Calculated properties

At the r²SCAN level, B4Os4Pa (space group P42/n) (species: Pa) shows an energy to give off solid Pa of 1.71 eV per Pa atom and a weight loss as protactinium in the first decomposition step of 22.3 %.